Calculated properties

O/InP(110) with 16.3 O atoms nm⁻² adsorbed on the originally clean surface, reaction H2O(g) → O(surface) + H2(g), 1.47 nm² surface cell by r²SCAN+rVV10 (remark: this method missed its lab check on metals; a rebuilt layer, which a real surface needn't reach) -> avg. reaction energy, zero to current coverage -0.65 eV
missing In atom near the HfO2/InAs(001) interface, In-terminated on the InAs side, 0.2 Å into the InAs from interface 2, the lower cation-terminated (001) face of InAs against HfO2, at a site bonded to 2 As + 3 O, Fermi level at the VBM of InAs, against tetragonal In by HSE06 (remark: one site in one model; includes a wider rearrangement of the stack; the defect moves or rebonds away from this site; a hybrid's energy for a metal is a doubtful reference; not checked against measurements) -> ΔHf (q = -1) 2.60 eV, ΔHf (q = -2) 3.28 eV
dissociative electron capture by WCl4(NH2) in the gas phase giving WCl4 + NH2⁻ by CCSD(T)//ωB97X-D3(BJ) (remark: not checked against measurements) -> thermochemical onset at 0 K 2.43 eV
an In vacancy near the interface of Al2O3 on As-terminated In0.5Ga0.5As(001), 5.4 Å into the In0.5Ga0.5As from interface 2, the lower As-terminated (001) face of In0.5Ga0.5As against Al2O3, at a site bonded to 4 As by r2SCAN (remark: one site in one model; one charge is only metastable; the defect moves or rebonds away from this site; the same calculation in HSE06 missed its lab check) -> defect transition level (+3/+2) above EV of In0.5Ga0.5As -0.21 eV, defect transition level (+3/+1) above EV of In0.5Ga0.5As -0.23 eV, defect transition level (+2/+1) above EV of In0.5Ga0.5As -0.25 eV
fluorinated monoclinic HfO2(-111), with 18.3 F per nm², one impact of a neutral 50 eV Ne atom, incident along the normal, aimed at a point 0.1 Å from the highest Hf atom, on a line that passes 0.54 Å from F 1.8 Å above the top and 0.10 Å from Hf at the top, slab at 0 K by r²SCAN molecular dynamics (remark: not checked against measurements; one trajectory, not a mean) -> post-relaxation number of broken bonds between the remaining slab atoms 5, N_new, new bonds in the slab between remaining atoms after relaxing 6
amorphous In-Zn oxide (In:Zn = 5:1), In atom (with a share of the trapped electrons; neighbours O at 2.14, 2.18, 2.26 and 2.28 Å; nearest metal In at 2.90 Å; 1.95 Å from the defect) at an O vacancy (charge 0; the missing O was bonded to 4 In; nearest metals In at 1.9 Å, In at 1.9 Å, In at 2.3 Å, In at 2.4 Å and In at 3.8 Å) by LAK on r²SCAN geometries (remark: such values missed their lab check, which had only other elements; a learned potential made the glass; it may ionize in a larger cell; the sign means little, as η is near 1) -> ¹¹⁵In NMR quadrupolar coupling parameter C_Q -179 MHz, EFG asymmetry parameter η 0.95
interstitial Co in organosilicate glass (SiCOH) with CH2 making up a quarter of the inter-silicon bridges, charge state q = +1, arithmetic mean over cells by r2SCAN (remark: the glass is a bond-switching model) -> Bader net charge qB of Co at the initial site of the migration path 0.80 e, M_tot (initial state of migration) 2 μ_B, nearest-neighbor distance of Co in the initial state of migration 1.88 Å, deformation energy of the glass, initial site of the hop 0.56 eV
In2O3 (amorphous), O atom (of a hydroxyl; neighbours In at 2.27 Å (which has 5 O), In at 2.30 Å (4 O), In at 2.31 Å (5 O); H at 0.985 Å; 0.99 Å from the defect) at an O vacancy holding two H (charge +2; as one H on metal and a hydroxyl; the missing O was bonded to 3 In; nearest metals In at 2.2 Å, In at 2.3 Å, In at 2.4 Å, In at 3.2 Å and In at 3.2 Å) by r2SCAN (remark: such values missed their lab check; a learned potential made the glass) -> ¹⁷O quadrupole coupling constant (C_Q) -5.21 MHz, EFG asymmetry parameter η 0.27
a-Ga-Zn-O (cation ratio Ga:Zn = 5:1), O atom (neighbours Ga at 1.86 Å (which has 4 O), Ga at 1.90 Å (5 O), Ga at 2.13 Å (5 O), Zn at 2.15 Å (3 O); 3.45 Å from the defect) at an O vacancy (charge 0; the missing O was bonded to 2 Ga and 1 Zn; nearest metals Zn at 1.6 Å, Ga at 1.7 Å, Ga at 1.7 Å, Ga at 3.2 Å and Ga at 3.7 Å), broadening of 1 eV, energy axis shifted so the ZnO peak matches experiment by LAK with a full core hole on r²SCAN geometries (remark: such values missed their lab check; a learned potential made the glass) -> O K-edge absorption onset at a cross section of 0.25 Mb 532.43 eV, O K-edge XAS centroid (528–548 eV) 539.17 eV, position of the 1st of 2 absorption peaks at the O K edge 535.0 eV, photon energy of O K-edge absorption peak 2 of 2 541.4 eV
copper in #225, (100) cleavage through a layer of substitutional Hf on Cu sites, Hf in the uncleaved crystal, Hf areal density 3.92 nm⁻², i.e. 1 per 4 primitive 2D cells, uncharged cell, interlayer spacing 1.79 Å at the cut by r2SCAN -> Bader charge on Hf 1.48 e, nearest Hf–Cu separation 2.527 Å, sheet-normal dilatation 0.34 Å
pristine AlN(10-10), ordered monolayer of the thiol C6H5F9S (R-SH → RS* + H*, R = 1H,1H,2H,2H-perfluorohexyl, H* on a surface anion), molecular coverage 2.59 nm⁻², 2 per periodic cell by rev-vdW-DF2 (remark: this kind of calculation missed its lab check) -> monolayer thickness (top atom of the uncoated surface to top atom of the molecules, excluding H) 7.3 Å
an O vacancy with added 2 H near the interface of Al2O3 on 4H-SiC(0001), 0.8 Å into the amorphous Al2O3 from interface 1, the Si face, (0001), of 4H-SiC against Al2O3 by HSE06 (remark: one site in one model; a lower structure may be missing; not checked against measurements) -> binding energy of 2 H relative to free atoms (positive = bound), in charge state +2 before and after 5.91 eV, binding energy (positive if bound) relative to 2 free H atoms (Fermi level at the VBM of 4H-SiC) 5.91 eV